Relaxed structures from a DFT study of an adatom of vanadium on free-standing monolayer 2H-MoS2

They can include metastable forms and reference structures, such as a clean host or a free molecule. Learned potentials proposed many of the starting structures, and made any amorphous part.

A slab (Mo36S72V, charge +2, net moment 3 μB), relaxed in HSE06:
109
Lattice="18.902 0 0 -9.451 16.3696 0 0 0 19" pbc="T T F"
S 6.3 1.824 7.146
S 9.453 1.824 7.146
S 7.876 4.549 7.143
S -3.153 7.267 7.149
S 0.003 7.267 7.149
S 3.154 7.272 7.146
S 6.303 7.274 7.143
S 9.449 7.274 7.143
S 12.598 7.272 7.146
S -4.729 10.001 7.14
S -1.574 9.999 7.137
S 1.58 10.001 7.14
S 4.731 10.002 7.146
S 11.022 10.001 7.146
S -6.308 12.732 7.148
S -3.153 12.734 7.137
S 0.004 12.734 7.137
S 3.16 12.733 7.149
S -4.73 15.467 7.149
S -1.574 15.465 7.14
S 1.581 15.467 7.149
S 0.013 1.826 7.193
S 3.148 1.831 7.168
S 12.606 1.832 7.17
S 15.74 1.826 7.194
S -1.575 4.543 7.167
S 1.585 4.538 7.169
S 4.728 4.548 7.151
S 11.025 4.548 7.151
S 14.167 4.537 7.17
S 7.876 10.001 7.151
S 6.314 12.728 7.169
S 9.439 12.728 7.168
S 7.877 15.445 7.193
S -7.879 15.461 7.166
S 4.73 15.462 7.167
Mo 3.154 0.004 8.711
Mo 6.303 0.003 8.692
Mo 9.45 0.003 8.693
Mo 12.599 0.004 8.711
Mo -1.574 2.743 8.724
Mo 1.599 2.741 8.741
Mo 4.735 2.732 8.706
Mo 7.876 2.731 8.693
Mo 11.017 2.732 8.707
Mo 14.155 2.741 8.742
Mo 0.006 5.457 8.711
Mo 3.159 5.462 8.706
Mo 6.304 5.458 8.695
Mo 9.448 5.458 8.695
Mo 12.593 5.462 8.707
Mo 15.747 5.457 8.712
Mo -1.575 8.183 8.692
Mo 1.579 8.185 8.693
Mo 4.729 8.183 8.693
Mo 7.876 8.181 8.695
Mo 11.023 8.183 8.694
Mo 14.173 8.185 8.693
Mo -3.151 10.912 8.685
Mo 0.001 10.913 8.685
Mo 3.152 10.91 8.693
Mo 6.3 10.903 8.706
Mo 9.452 10.902 8.706
Mo 12.6 10.909 8.693
Mo -4.726 13.641 8.692
Mo -1.574 13.642 8.685
Mo 1.577 13.642 8.692
Mo 4.728 13.636 8.711
Mo 7.877 13.614 8.74
Mo 11.025 13.635 8.711
Mo -9.437 16.362 8.724
Mo 6.289 16.362 8.724
S 6.313 1.818 10.246
S 9.44 1.818 10.246
S 7.876 4.549 10.244
S -3.153 7.288 10.246
S 0.003 7.288 10.246
S 3.156 7.286 10.246
S 6.303 7.274 10.244
S 9.45 7.274 10.244
S 12.596 7.286 10.246
S -4.722 10.005 10.238
S -1.575 10.007 10.234
S 1.573 10.005 10.238
S 4.719 9.994 10.246
S 11.033 9.993 10.246
S -6.29 12.722 10.245
S -3.147 12.73 10.234
S -0.002 12.73 10.234
S 3.142 12.723 10.246
S -4.713 15.456 10.245
S -1.575 15.457 10.238
S 1.564 15.456 10.246
S 0.004 1.819 10.281
S 3.187 1.82 10.265
S 12.566 1.82 10.266
S 15.751 1.82 10.283
S -1.575 4.573 10.264
S 1.595 4.577 10.265
S 4.74 4.555 10.252
S 11.013 4.555 10.253
S 14.158 4.577 10.266
S 7.876 9.988 10.252
S 6.285 12.7 10.265
S 9.468 12.7 10.265
S -7.853 15.446 10.263
S 4.704 15.447 10.264
S 7.877 15.456 10.281
V 17.33 0.908 11.863

A slab (Mo36S72V, charge +1, net moment 4 μB), relaxed in HSE06:
109
Lattice="18.902 0 0 -9.451 16.3696 0 0 0 19" pbc="T T F"
S 0.001 1.813 7.231
S 3.156 1.817 7.197
S 6.303 1.82 7.183
S 9.455 1.82 7.178
S 12.609 1.821 7.189
S 15.756 1.816 7.211
S -1.578 4.538 7.196
S 1.578 4.545 7.186
S 4.729 4.544 7.178
S 7.88 4.546 7.173
S 11.03 4.545 7.178
S 14.178 4.54 7.189
S -3.152 7.273 7.179
S -0.003 7.271 7.177
S 3.151 7.275 7.171
S 6.303 7.273 7.17
S 9.454 7.272 7.173
S 12.602 7.272 7.177
S -4.729 10.005 7.179
S -1.58 10.005 7.174
S 1.573 10.005 7.171
S 4.725 10.003 7.171
S 7.879 10.001 7.178
S 11.025 10.002 7.182
S -6.312 12.736 7.198
S -3.161 12.738 7.184
S -0.003 12.735 7.175
S 3.153 12.736 7.177
S 6.304 12.73 7.186
S 9.455 12.728 7.197
S -7.889 15.468 7.238
S -4.735 15.468 7.199
S -1.577 15.463 7.18
S 1.577 15.463 7.179
S 4.733 15.467 7.197
S 7.882 15.462 7.232
Mo 6.306 0.003 8.735
Mo 9.451 0.001 8.727
Mo 12.597 0 8.736
Mo 1.596 2.742 8.749
Mo 4.735 2.734 8.738
Mo 7.881 2.73 8.726
Mo 11.027 2.729 8.73
Mo 14.175 2.73 8.749
Mo -3.153 5.461 8.736
Mo 0.001 5.459 8.734
Mo 3.156 5.463 8.726
Mo 6.305 5.457 8.722
Mo 9.453 5.455 8.723
Mo 12.601 5.456 8.73
Mo -4.727 8.184 8.726
Mo -1.577 8.186 8.724
Mo 1.575 8.186 8.719
Mo 4.727 8.184 8.718
Mo 7.877 8.18 8.721
Mo 11.026 8.18 8.726
Mo -3.153 10.914 8.726
Mo -0.002 10.914 8.72
Mo 3.149 10.912 8.72
Mo 6.298 10.905 8.726
Mo 9.45 10.902 8.737
Mo 12.6 10.908 8.734
Mo -4.731 13.644 8.742
Mo -1.577 13.643 8.726
Mo 1.573 13.642 8.724
Mo 4.725 13.639 8.735
Mo 7.875 13.615 8.748
Mo 3.16 0.019 8.761
Mo 15.742 0.002 8.767
Mo 18.892 0.007 8.778
Mo 17.32 2.736 8.766
Mo 11.014 13.622 8.76
S 3.172 1.841 10.3
S 6.315 1.824 10.281
S 9.452 1.82 10.276
S 12.591 1.819 10.286
S 15.74 1.826 10.309
S 0.018 1.892 10.336
S 7.879 4.55 10.272
S 11.024 4.549 10.276
S -1.581 4.574 10.291
S 1.589 4.573 10.284
S 4.735 4.56 10.276
S 14.17 4.557 10.286
S -3.151 7.284 10.276
S 0.001 7.284 10.273
S 3.153 7.283 10.269
S 6.301 7.275 10.268
S 9.45 7.271 10.272
S 12.601 7.275 10.275
S -4.723 9.999 10.277
S -1.575 10.005 10.271
S 1.574 10.004 10.267
S 4.72 9.997 10.269
S 7.869 9.988 10.276
S 11.028 9.989 10.28
S -6.293 12.713 10.291
S -3.147 12.73 10.278
S -0.001 12.73 10.271
S 3.144 12.726 10.273
S 6.286 12.707 10.284
S 9.443 12.701 10.299
S -7.848 15.443 10.324
S 7.825 15.409 10.335
S -4.705 15.463 10.291
S -1.569 15.46 10.277
S 1.568 15.457 10.277
S 4.7 15.452 10.292
V 18.851 0.034 11.83

A slab (Mo36S72V, net moment 5 μB), relaxed in HSE06:
109
Lattice="18.902 0 0 -9.451 16.3696 0 0 0 19" pbc="T T F"
S 0 1.804 7.341
S 3.149 1.817 7.303
S 6.298 1.82 7.279
S 9.452 1.82 7.27
S 12.606 1.82 7.279
S 15.754 1.817 7.302
S -1.576 4.538 7.289
S 1.576 4.537 7.289
S 4.724 4.543 7.279
S 7.875 4.547 7.27
S 11.027 4.547 7.27
S 14.178 4.544 7.278
S -3.15 7.274 7.27
S 0 7.269 7.274
S 3.15 7.273 7.27
S 6.301 7.275 7.27
S 9.451 7.276 7.27
S 12.601 7.276 7.27
S -4.727 10.005 7.27
S -1.576 10.003 7.267
S 1.575 10.003 7.267
S 4.726 10.004 7.27
S 7.878 10.006 7.279
S 11.023 10.007 7.279
S -6.308 12.736 7.289
S -3.156 12.735 7.274
S 0 12.732 7.267
S 3.156 12.735 7.274
S 6.308 12.735 7.289
S 9.451 12.735 7.303
S -7.888 15.467 7.342
S -4.732 15.465 7.289
S -1.576 15.461 7.271
S 1.577 15.461 7.27
S 4.733 15.465 7.289
S 7.888 15.467 7.341
Mo 6.309 -0.001 8.826
Mo 9.452 0 8.817
Mo 12.595 -0.001 8.826
Mo 4.732 2.732 8.837
Mo 7.879 2.729 8.82
Mo 11.025 2.729 8.82
Mo 14.171 2.732 8.837
Mo -3.153 5.463 8.825
Mo 0 5.459 8.833
Mo 3.153 5.462 8.826
Mo 6.302 5.458 8.82
Mo 9.451 5.457 8.817
Mo 12.6 5.459 8.819
Mo -4.725 8.185 8.817
Mo -1.575 8.187 8.817
Mo 1.575 8.186 8.817
Mo 4.725 8.185 8.817
Mo 7.875 8.182 8.82
Mo 11.026 8.183 8.82
Mo -6.297 10.908 8.826
Mo -3.149 10.912 8.817
Mo 0 10.913 8.814
Mo 3.148 10.912 8.817
Mo 6.296 10.907 8.826
Mo 9.45 10.906 8.837
Mo -4.723 13.64 8.834
Mo -1.573 13.641 8.817
Mo 1.574 13.641 8.817
Mo 4.723 13.64 8.833
Mo -0.001 0 8.878
Mo 3.171 0.009 8.857
Mo 15.733 0.009 8.857
Mo 1.594 2.74 8.856
Mo 17.309 2.74 8.856
Mo 7.874 13.619 8.857
Mo 11.028 13.619 8.857
S 3.172 1.83 10.399
S 6.314 1.82 10.374
S 9.452 1.818 10.366
S 12.589 1.82 10.374
S 15.732 1.831 10.399
S 7.879 4.549 10.366
S 11.024 4.549 10.366
S -1.586 4.574 10.385
S 1.586 4.573 10.385
S 4.733 4.557 10.374
S 14.169 4.558 10.374
S -3.151 7.284 10.367
S 0 7.284 10.369
S 3.151 7.283 10.368
S 6.3 7.276 10.366
S 9.451 7.273 10.366
S 12.602 7.276 10.366
S -4.719 9.999 10.368
S -1.573 10.005 10.363
S 1.573 10.004 10.363
S 4.718 9.998 10.368
S 7.87 9.992 10.375
S 11.031 9.992 10.374
S -6.282 12.709 10.386
S -3.142 12.727 10.369
S 0 12.729 10.364
S 3.142 12.727 10.369
S 6.282 12.709 10.386
S 9.451 12.708 10.399
S -4.696 15.456 10.386
S -1.566 15.457 10.368
S 1.568 15.457 10.368
S 4.697 15.456 10.386
S 0 1.926 10.484
S -7.783 15.407 10.485
S 7.783 15.406 10.484
V 0 0.001 11.733

A slab (Mo36S72V, net moment 3 μB), relaxed in HSE06:
109
Lattice="18.902 0 0 -9.451 16.3696 0 0 0 19" pbc="T T F"
S 6.294 1.815 7.23
S 9.454 1.815 7.222
S 12.616 1.816 7.234
S 4.724 4.54 7.224
S 7.877 4.537 7.217
S 11.032 4.537 7.22
S 14.184 4.537 7.231
S -1.576 4.559 7.237
S 1.579 4.564 7.23
S -3.149 7.279 7.217
S 0 7.284 7.217
S 3.151 7.282 7.212
S 6.3 7.265 7.212
S 9.454 7.262 7.214
S 12.607 7.264 7.217
S -4.724 10.002 7.217
S -1.577 10.011 7.214
S 1.574 10.011 7.211
S 4.723 10.001 7.211
S 7.874 9.986 7.219
S 11.033 9.986 7.222
S -6.307 12.724 7.23
S -3.161 12.74 7.226
S -0.002 12.739 7.216
S 3.157 12.738 7.221
S 6.303 12.72 7.223
S 9.452 12.696 7.235
S -4.753 15.468 7.246
S -1.582 15.462 7.223
S 1.581 15.462 7.223
S 4.748 15.466 7.243
S 3.143 1.815 7.25
S 15.768 1.815 7.259
S 0.002 1.863 7.259
S -7.928 15.459 7.312
S 7.915 15.453 7.305
Mo 3.148 0.018 8.812
Mo 15.751 0.003 8.814
Mo -0.015 0.117 8.842
Mo 4.726 2.731 8.785
Mo 7.878 2.724 8.77
Mo 11.029 2.723 8.772
Mo 14.183 2.728 8.791
Mo -1.575 2.767 8.811
Mo 1.591 2.771 8.799
Mo 9.453 5.446 8.764
Mo 12.604 5.45 8.77
Mo -3.152 5.473 8.775
Mo 0.002 5.479 8.777
Mo 3.156 5.475 8.769
Mo 6.303 5.451 8.764
Mo -4.723 8.184 8.764
Mo -1.575 8.195 8.763
Mo 1.576 8.195 8.761
Mo 4.725 8.184 8.759
Mo 7.875 8.167 8.761
Mo 11.03 8.167 8.764
Mo -6.291 10.9 8.773
Mo -3.151 10.914 8.766
Mo 0 10.919 8.761
Mo 3.15 10.912 8.761
Mo 6.291 10.898 8.766
Mo 9.452 10.877 8.776
Mo -4.735 13.639 8.785
Mo -1.576 13.643 8.768
Mo 1.575 13.642 8.766
Mo 4.731 13.635 8.779
Mo 7.884 13.557 8.789
Mo 11.012 13.559 8.797
Mo -3.152 16.368 8.778
Mo 0 16.368 8.769
Mo 3.152 16.366 8.779
S 3.16 1.841 10.346
S 6.308 1.819 10.323
S 9.452 1.815 10.317
S 12.597 1.815 10.326
S 7.878 4.543 10.313
S 11.027 4.542 10.316
S -1.582 4.599 10.335
S 1.59 4.6 10.33
S 4.731 4.559 10.319
S 14.176 4.556 10.326
S -3.15 7.292 10.316
S 0.002 7.3 10.316
S 3.153 7.292 10.312
S 6.299 7.269 10.309
S 9.452 7.262 10.31
S 12.605 7.268 10.313
S -4.718 9.996 10.316
S -1.573 10.011 10.311
S 1.574 10.01 10.309
S 4.718 9.995 10.311
S 7.866 9.974 10.314
S 11.036 9.974 10.317
S -6.288 12.699 10.339
S -3.147 12.729 10.318
S 0 12.732 10.312
S 3.146 12.726 10.314
S 6.285 12.695 10.331
S 9.445 12.663 10.341
S -4.717 15.459 10.334
S -1.573 15.457 10.319
S 1.571 15.455 10.318
S 4.711 15.45 10.334
S 15.751 1.83 10.351
S 0.015 1.971 10.417
S -7.855 15.414 10.377
S 7.833 15.388 10.379
V -0.041 0.073 11.789

A slab (Mo36S72V, charge -1, net moment 4 μB), relaxed in r2SCAN+rVV10:
109
Lattice="19.0338 0 0 -9.5169 16.4837 0 0 0 19" pbc="T T F"
S 3.173 1.831 7.305
S 6.343 1.831 7.288
S 9.519 1.833 7.28
S 12.694 1.831 7.288
S 15.864 1.83 7.306
S -1.585 4.572 7.297
S 1.589 4.572 7.297
S 4.76 4.576 7.288
S 7.931 4.578 7.28
S 11.106 4.577 7.28
S 14.278 4.575 7.288
S -3.169 7.324 7.281
S 0.002 7.322 7.283
S 3.173 7.325 7.281
S 6.348 7.325 7.28
S 9.519 7.327 7.28
S 12.69 7.325 7.28
S -4.756 10.074 7.28
S -1.585 10.072 7.277
S 1.589 10.072 7.278
S 4.761 10.074 7.281
S 7.934 10.075 7.289
S 11.103 10.075 7.288
S -6.348 12.822 7.296
S -3.173 12.821 7.283
S 0.002 12.821 7.278
S 3.178 12.822 7.284
S 6.353 12.823 7.298
S 9.519 12.821 7.305
S -7.941 15.574 7.35
S -4.762 15.571 7.296
S -1.586 15.567 7.28
S 1.589 15.567 7.281
S 4.766 15.571 7.297
S 0.002 1.817 7.35
S 7.945 15.575 7.351
Mo 9.519 0 8.833
Mo 7.935 2.747 8.836
Mo 11.102 2.748 8.836
Mo -3.173 5.5 8.841
Mo 0.002 5.499 8.848
Mo 3.177 5.501 8.841
Mo 6.349 5.496 8.836
Mo 9.519 5.494 8.833
Mo 12.689 5.496 8.836
Mo -4.757 8.24 8.833
Mo -1.583 8.243 8.834
Mo 1.587 8.243 8.834
Mo 4.761 8.241 8.834
Mo 7.932 8.238 8.836
Mo 11.106 8.238 8.836
Mo -6.338 10.983 8.841
Mo -3.168 10.988 8.833
Mo 0.002 10.988 8.831
Mo 3.172 10.988 8.834
Mo 6.342 10.983 8.842
Mo -4.752 13.733 8.848
Mo -1.583 13.734 8.833
Mo 1.587 13.734 8.834
Mo 4.756 13.733 8.849
Mo -3.163 16.482 8.84
Mo 3.167 16.482 8.841
Mo 0.002 0 8.901
Mo 3.195 0.013 8.866
Mo 15.842 0.013 8.867
Mo 4.764 2.749 8.851
Mo 14.273 2.749 8.851
Mo 1.61 2.758 8.867
Mo 17.428 2.757 8.867
Mo 9.519 10.984 8.851
Mo 7.935 13.711 8.868
Mo 11.104 13.71 8.866
S 3.192 1.841 10.42
S 6.358 1.831 10.395
S 9.519 1.831 10.388
S 12.679 1.832 10.395
S 15.845 1.841 10.42
S -1.595 4.603 10.405
S 1.598 4.602 10.405
S 4.767 4.588 10.395
S 7.934 4.579 10.388
S 11.103 4.579 10.388
S 14.271 4.588 10.395
S -3.171 7.333 10.389
S 0.002 7.336 10.392
S 3.174 7.333 10.39
S 6.347 7.325 10.389
S 9.519 7.323 10.388
S 12.691 7.325 10.388
S -4.75 10.069 10.389
S -1.583 10.074 10.387
S 1.587 10.073 10.387
S 4.754 10.069 10.39
S 7.927 10.062 10.395
S 11.111 10.062 10.395
S -6.326 12.799 10.405
S -3.161 12.814 10.391
S 0.002 12.818 10.386
S 3.165 12.815 10.392
S 6.331 12.799 10.406
S 9.52 12.799 10.42
S -4.73 15.564 10.404
S -1.578 15.564 10.389
S 1.581 15.564 10.39
S 4.734 15.564 10.405
S 0.003 1.928 10.496
S -7.845 15.519 10.494
S 7.849 15.521 10.497
V 0.004 -0.001 11.723

A slab (Mo36S72V, charge -1, net moment 6 μB), relaxed in r2SCAN+rVV10:
109
Lattice="19.0338 0 0 -9.5169 16.4837 0 0 0 19" pbc="T T F"
S 0 1.816 7.346
S 3.174 1.831 7.304
S 6.341 1.832 7.286
S 9.517 1.831 7.279
S 12.693 1.832 7.286
S 15.861 1.832 7.304
S -1.585 4.574 7.294
S 1.585 4.574 7.294
S 4.758 4.574 7.286
S 7.931 4.578 7.279
S 11.103 4.578 7.279
S 14.276 4.574 7.286
S -3.173 7.325 7.279
S 0 7.321 7.281
S 3.173 7.325 7.279
S 6.345 7.325 7.278
S 9.517 7.325 7.279
S 12.689 7.326 7.279
S -4.759 10.072 7.279
S -1.585 10.073 7.276
S 1.586 10.073 7.276
S 4.759 10.072 7.279
S 7.934 10.075 7.286
S 11.1 10.075 7.286
S -6.347 12.823 7.294
S -3.176 12.822 7.281
S 0 12.819 7.276
S 3.176 12.822 7.281
S 6.348 12.823 7.294
S 9.517 12.819 7.304
S -7.943 15.575 7.346
S -4.762 15.568 7.294
S -1.586 15.568 7.279
S 1.586 15.568 7.279
S 4.762 15.568 7.294
S 7.944 15.575 7.346
Mo 6.352 -0.001 8.839
Mo 9.517 0 8.831
Mo 12.683 -0.001 8.839
Mo 4.764 2.75 8.849
Mo 7.933 2.747 8.834
Mo 11.101 2.747 8.834
Mo 14.27 2.75 8.849
Mo -3.175 5.5 8.839
Mo 0 5.5 8.845
Mo 3.175 5.5 8.839
Mo 6.346 5.496 8.834
Mo 9.517 5.494 8.832
Mo 12.688 5.496 8.834
Mo -4.758 8.241 8.831
Mo -1.585 8.243 8.831
Mo 1.586 8.243 8.831
Mo 4.759 8.241 8.831
Mo 7.93 8.239 8.834
Mo 11.104 8.239 8.834
Mo -6.34 10.983 8.839
Mo -3.17 10.988 8.832
Mo 0 10.989 8.829
Mo 3.17 10.988 8.831
Mo 6.341 10.983 8.839
Mo 9.517 10.982 8.849
Mo -4.753 13.733 8.845
Mo -1.585 13.734 8.832
Mo 1.585 13.734 8.831
Mo 4.754 13.733 8.845
Mo 0 -0.001 8.894
Mo 3.194 0.011 8.864
Mo 15.84 0.011 8.864
Mo 1.607 2.76 8.864
Mo 17.427 2.76 8.864
Mo 7.93 13.712 8.864
Mo 11.104 13.711 8.864
S 3.191 1.842 10.416
S 6.355 1.832 10.394
S 9.517 1.829 10.386
S 12.679 1.832 10.393
S 15.843 1.842 10.416
S -1.595 4.604 10.402
S 1.595 4.604 10.403
S 4.765 4.586 10.393
S 7.934 4.58 10.386
S 11.1 4.58 10.386
S 14.269 4.586 10.393
S -3.174 7.334 10.387
S 0 7.335 10.389
S 3.174 7.334 10.387
S 6.344 7.326 10.386
S 9.517 7.322 10.386
S 12.691 7.326 10.387
S -4.752 10.067 10.388
S -1.583 10.074 10.384
S 1.584 10.074 10.384
S 4.752 10.067 10.387
S 7.927 10.063 10.394
S 11.107 10.063 10.394
S -6.326 12.8 10.403
S -3.164 12.816 10.39
S 0 12.817 10.384
S 3.165 12.816 10.389
S 6.327 12.8 10.403
S 9.517 12.799 10.416
S -4.731 15.562 10.403
S -1.578 15.565 10.387
S 1.578 15.565 10.387
S 4.732 15.562 10.403
S 0 1.924 10.492
S -7.85 15.521 10.492
S 7.85 15.521 10.492
V 0 0 11.724

A slab (Mo36S72V, charge -1, net moment 2 μB), relaxed in r2SCAN+rVV10:
109
Lattice="19.0338 0 0 -9.5169 16.4837 0 0 0 19" pbc="T T F"
S 6.335 1.828 7.329
S 9.517 1.829 7.319
S 12.699 1.829 7.329
S -1.588 4.588 7.33
S 1.589 4.588 7.33
S 4.754 4.571 7.328
S 7.929 4.574 7.32
S 11.106 4.575 7.32
S 14.281 4.572 7.328
S -3.172 7.333 7.318
S 0.001 7.334 7.318
S 3.173 7.333 7.317
S 6.344 7.323 7.321
S 9.517 7.324 7.322
S 12.691 7.323 7.321
S -4.759 10.076 7.323
S -1.586 10.079 7.316
S 1.588 10.08 7.316
S 4.761 10.077 7.322
S 7.933 10.072 7.335
S 11.102 10.072 7.335
S -6.357 12.824 7.349
S -3.18 12.824 7.327
S 0.001 12.823 7.317
S 3.182 12.825 7.327
S 6.359 12.825 7.349
S -4.775 15.567 7.345
S -1.589 15.566 7.32
S 1.591 15.566 7.32
S 4.777 15.568 7.344
S 3.165 1.822 7.353
S 15.869 1.823 7.353
S 0 1.864 7.354
S 9.518 12.81 7.365
S -7.959 15.565 7.417
S 7.965 15.568 7.42
Mo 3.188 0.004 8.924
Mo 15.847 0.006 8.924
Mo 0.006 0.09 8.912
Mo 4.758 2.746 8.894
Mo 7.932 2.744 8.876
Mo 11.103 2.744 8.876
Mo 14.276 2.746 8.894
Mo -1.597 2.776 8.902
Mo 1.595 2.776 8.902
Mo -3.173 5.512 8.879
Mo 0.001 5.514 8.883
Mo 3.174 5.512 8.879
Mo 6.345 5.492 8.876
Mo 9.517 5.49 8.874
Mo 12.69 5.493 8.876
Mo -4.756 8.243 8.875
Mo 4.758 8.243 8.875
Mo 7.929 8.233 8.88
Mo 11.106 8.233 8.88
Mo -1.585 8.251 8.873
Mo 1.587 8.251 8.873
Mo -6.335 10.981 8.889
Mo -3.169 10.99 8.877
Mo 0.001 10.993 8.871
Mo 3.171 10.99 8.876
Mo 6.337 10.982 8.889
Mo 9.518 10.97 8.905
Mo -4.756 13.731 8.899
Mo -1.584 13.734 8.876
Mo 1.586 13.734 8.875
Mo 4.758 13.732 8.899
Mo 7.945 13.683 8.929
Mo 11.091 13.682 8.929
Mo -3.166 16.48 8.884
Mo 0.001 16.481 8.873
Mo 3.168 16.481 8.883
S 6.353 1.83 10.438
S 9.517 1.827 10.429
S 12.682 1.831 10.438
S -1.592 4.617 10.444
S 1.593 4.617 10.444
S 4.76 4.587 10.436
S 7.932 4.576 10.429
S 11.103 4.576 10.429
S 14.275 4.587 10.436
S -3.17 7.34 10.433
S 0.001 7.344 10.432
S 3.172 7.34 10.433
S 6.341 7.321 10.431
S 9.517 7.317 10.432
S 12.694 7.321 10.431
S -4.747 10.067 10.437
S -1.582 10.078 10.43
S 1.584 10.078 10.43
S 4.749 10.067 10.437
S 7.921 10.051 10.445
S 11.114 10.051 10.446
S -3.161 12.815 10.438
S 0.001 12.82 10.43
S 3.163 12.816 10.438
S -1.578 15.563 10.433
S 1.58 15.563 10.433
S 3.179 1.848 10.464
S 15.854 1.849 10.465
S 0 1.94 10.536
S -6.322 12.789 10.462
S 6.324 12.79 10.461
S 9.518 12.772 10.487
S -4.729 15.563 10.455
S 4.731 15.564 10.455
S -7.794 15.478 10.633
S 7.795 15.48 10.635
V 9.518 16.475 11.684

A slab (Mo36S72V, charge -1, net moment 6 μB), relaxed in r2SCAN+rVV10:
109
Lattice="19.0338 0 0 -9.5169 16.4837 0 0 0 19" pbc="T T F"
S 3.17 1.823 7.236
S 6.344 1.822 7.214
S 9.518 1.822 7.215
S 12.691 1.822 7.236
S 1.579 4.581 7.235
S 4.754 4.575 7.21
S 7.931 4.575 7.201
S 11.108 4.575 7.211
S 14.284 4.581 7.235
S -3.166 7.314 7.241
S -0.007 7.314 7.24
S 3.165 7.33 7.215
S 6.342 7.328 7.202
S 9.52 7.328 7.202
S 12.697 7.33 7.215
S -4.754 10.076 7.227
S -1.586 10.071 7.232
S 1.582 10.076 7.227
S 4.752 10.078 7.216
S 7.931 10.079 7.212
S 11.11 10.078 7.216
S -6.352 12.832 7.242
S -3.174 12.821 7.232
S 0.002 12.821 7.232
S 3.181 12.832 7.242
S 6.34 12.826 7.238
S 9.522 12.826 7.239
S -4.773 15.567 7.24
S -1.586 15.562 7.226
S 1.601 15.567 7.241
S -0.017 1.82 7.317
S 15.879 1.821 7.318
S -1.586 4.543 7.289
S -7.962 15.585 7.291
S 4.791 15.585 7.292
S 7.931 15.588 7.32
Mo 3.176 0.001 8.814
Mo 12.686 0.001 8.815
Mo 4.769 2.747 8.772
Mo 7.931 2.746 8.764
Mo 11.094 2.747 8.773
Mo 1.615 2.765 8.788
Mo 14.245 2.764 8.788
Mo 0.004 5.496 8.813
Mo 3.178 5.503 8.773
Mo 6.346 5.495 8.757
Mo 9.516 5.495 8.757
Mo 12.684 5.503 8.773
Mo 15.859 5.496 8.814
Mo -4.758 8.243 8.782
Mo -1.586 8.245 8.793
Mo 1.586 8.244 8.781
Mo 4.758 8.242 8.764
Mo 7.931 8.239 8.758
Mo 11.103 8.242 8.765
Mo -6.343 10.988 8.782
Mo -3.171 10.989 8.786
Mo -0.001 10.989 8.786
Mo 3.17 10.988 8.782
Mo 6.341 10.98 8.775
Mo 9.522 10.979 8.775
Mo -4.755 13.734 8.794
Mo -1.586 13.735 8.786
Mo 1.584 13.734 8.794
Mo 4.76 13.731 8.815
Mo 7.93 13.702 8.793
Mo 11.103 13.732 8.816
Mo -3.17 16.482 8.781
Mo -0.001 16.481 8.781
Mo -1.585 2.754 8.887
Mo -9.51 16.481 8.888
Mo 6.34 16.481 8.89
S 6.354 1.835 10.328
S 9.508 1.836 10.329
S 4.771 4.585 10.32
S 7.931 4.582 10.313
S 11.091 4.585 10.32
S 3.181 7.331 10.329
S 6.349 7.323 10.314
S 9.513 7.322 10.314
S 12.681 7.33 10.329
S -4.759 10.072 10.339
S -1.586 10.078 10.345
S 1.587 10.072 10.338
S 4.758 10.063 10.33
S 7.931 10.058 10.323
S 11.104 10.062 10.331
S -3.167 12.818 10.346
S -0.004 12.818 10.346
S -1.586 15.569 10.338
S 3.205 1.847 10.352
S 12.657 1.847 10.352
S -1.586 4.618 10.401
S 1.616 4.599 10.352
S 14.246 4.598 10.352
S -3.177 7.339 10.351
S 0.006 7.339 10.351
S -6.335 12.809 10.352
S 3.164 12.809 10.352
S 6.342 12.784 10.355
S 9.52 12.784 10.355
S -7.895 15.548 10.402
S 4.724 15.548 10.403
S -4.743 15.566 10.351
S 1.572 15.565 10.352
S 0.07 1.872 10.495
S 15.794 1.872 10.495
S 7.932 15.49 10.498
V 17.45 0.918 11.799
